Calculated properties

Ni(CH2CHCH2)2/AlI3/H2 thermal ALD of Ni2Al3 (dosed in that order) on Al-terminated Ni2Al3(10-11), doses: 10 Pa for 2 s then 100 Pa for 10 s then 100 Pa for 10 s, with 5 s purges by a mean-field microkinetic model on RPBE//rev-vdW-DF2 (worse than guessing on published processes) (remark: this model missed its lab check; growth from the precursor alone may be false; the precursor already loosens a ligand as it lands; the model has no sink for the precursor's carbon, so any that stays limits growth; saturation is unsure, as dense layers rebuild the surface; no growth of Ni2Al3; that may be false, as this functional puts deposition too far uphill) -> net GPC (Al, 100 °C) 0.00 atoms/nm², net GPC (Ni, 100 °C) 0.00 atoms/nm², net GPC (Al, 200 °C) 0.00 atoms/nm², net GPC (Ni, 200 °C) 0.00 atoms/nm²
NiAl-on-NiAl(100) thermal ALD (Al-terminated starting surface, Ni(CH2CHCH2)2 pulse then Al(CH3)3 pulse), doses: 10 Pa for 2 s then 100 Pa for 10 s, with 5 s purges by a mean-field microkinetic model on r2SCAN+rVV10//rev-vdW-DF2 (worse than guessing on published processes) (remark: this model missed its lab check; growth from the precursor alone may be false; the model has no sink for the precursor's carbon, so any that stays limits growth; no growth of NiAl, with solid C favoured; that may be false, as this functional puts deposition too far uphill; the co-reactant alone keeps depositing its own metal) -> net GPC (Al, 300 °C) 0.77 atoms/nm², net GPC (Ni, 300 °C) 0.00 atoms/nm²
thermal ALD of CuAl2 on Al/Cu-terminated θ-CuAl2(101) from Cu(acac)2, then Al(C2H5)3, doses: 10 Pa for 2 s then 100 Pa for 10 s, with 5 s purges, acac: acetylacetonate by a mean-field microkinetic model on optB88-vdW//rev-vdW-DF2 (worse than guessing on published processes) (remark: this model missed its lab check; growth from the precursor alone may be false; the precursor already loosens a ligand as it lands; the model has no sink for the precursor's carbon, so any that stays limits growth; saturation is unsure, as dense layers rebuild the surface; no growth of CuAl2, with solid C favoured; that may be false, as this functional puts deposition too far uphill; the co-reactant alone keeps depositing its own metal) -> net GPC (Al, 200 °C) 0.00 atoms/nm², net GPC (Cu, 200 °C) 0.00 atoms/nm², net GPC (Al, 300 °C) 0.00 atoms/nm², net GPC (Cu, 300 °C) 0.00 atoms/nm²
thermal ALD of CuAl on Al/Cu-terminated η2-CuAl(001) (axes b < c < a) from Cu(P(CH3)3)(acac), then Al(N(CH3)2)3, then H2, doses: 10 Pa for 2 s then 100 Pa for 10 s then 100 Pa for 10 s, with 5 s purges, acac: acetylacetonate by a mean-field microkinetic model on rev-vdW-DF2 (worse than guessing on published processes) (remark: this model missed its lab check; growth from the precursor alone may be false; the model has no sink for the precursor's carbon, so any that stays limits growth; saturation is unsure, as dense layers rebuild the surface; no growth of CuAl, with solid Al2O3 favoured; that may be false, as this functional puts deposition too far uphill; the co-reactant alone keeps depositing its own metal; not yet steady; deposition starts late, within 200 more cycles) -> net GPC (Al, 200 °C) 0.00 atoms/nm², net GPC (Cu, 200 °C) 0.085 atoms/nm²
thermal ALD of ZrAl3 on Al-terminated D023-ZrAl3(110) from ZrI4, then AlH3(N(CH3)3), doses: 10 Pa for 2 s then 100 Pa for 10 s, with 5 s purges by a mean-field microkinetic model on r2SCAN+rVV10//rev-vdW-DF2 (worse than guessing on published processes) (remark: this model missed its lab check; some by-products' volatility is assumed; the cycles deposit an excess of the co-reactant's metal; the co-reactant alone keeps depositing its own metal) -> net GPC (Al, 100 °C) 690 atoms/nm², net GPC (Zr, 100 °C) 0.019 atoms/nm²
thermal ALD of TiAl on Al-terminated γ-TiAl(110) from Ti(CH3)Cl3, then Al(N(CH3)2)3, then H2, doses: 10 Pa for 2 s then 100 Pa for 10 s then 100 Pa for 10 s, with 5 s purges by a mean-field microkinetic model on RPBE//rev-vdW-DF2 (worse than guessing on published processes) (remark: this model missed its lab check; growth from the precursor alone may be false; the model has no sink for the precursor's carbon, so any that stays limits growth; saturation is unsure, as dense layers rebuild the surface; no growth of TiAl, with solid TiC favoured; that may be false, as this functional puts deposition too far uphill) -> net GPC (Al, 100 °C) 0.00 atoms/nm², net GPC (Ti, 100 °C) 0.039 atoms/nm²
thermal ALD of RuAl on Al/Ru-terminated RuAl(110) from Ru(Me-amd)2(CO)2, then AlH3(N(CH3)3), doses: 10 Pa for 2 s then 100 Pa for 10 s, with 5 s purges, Me-amd: N,N'-dimethylacetamidinate by a mean-field microkinetic model on optB88-vdW//rev-vdW-DF2 (worse than guessing on published processes) (remark: this model missed its lab check; the precursor already loosens a ligand as it lands; the model has no sink for the precursor's carbon, so any that stays limits growth; the cycles deposit an excess of the co-reactant's metal, with solid Al2O3 favoured; the co-reactant alone keeps depositing its own metal) -> net GPC (Al, 100 °C) 4.6e+06 atoms/nm², net GPC (Ru, 100 °C) 0.00 atoms/nm²
thermal ALD of IrAl on Al/Ir-terminated IrAl(110) from Ir(CH2CHCH2)3, then Al(CH3CH(CH2)CH3)3, doses: 10 Pa for 2 s then 100 Pa for 10 s, with 5 s purges by a mean-field microkinetic model on optB88-vdW//rev-vdW-DF2 (worse than guessing on published processes) (remark: this model missed its lab check; the model has no sink for the precursor's carbon, so any that stays limits growth; no growth of IrAl, with solid C favoured; that may be false, as this functional puts deposition too far uphill; the co-reactant alone keeps depositing its own metal) -> net GPC (Al, 300 °C) 0.91 atoms/nm², net GPC (Ir, 300 °C) 0.00 atoms/nm²